Crystal, Symmetry, System, Theory, Remark, Result
BiSbTe3, R3m, "+1.5% uniaxial strain along [11-20], other dimensions held", DFT (LDA), doubtful: the gap is so narrow that the bands may be crossed or inverted, calculated energy band gap 0.0 eV
PtSe2, -, "nanosheet, +1% equibiaxial in-plane strain", RPBE, -, "energy difference ΔE with respect to the unstrained lattice 2.131 meV atom⁻¹; average in-plane stress σ2D (+ tensile, − compressive) 0.866 N/m"